Calculated properties

monoclinic Sc₃LaAs₄Te₄ (space group #6) by GGA-PBEsol → energy of mixing from ScAsTe and LaAsTe in the Pnma structure 25.11 meV/atom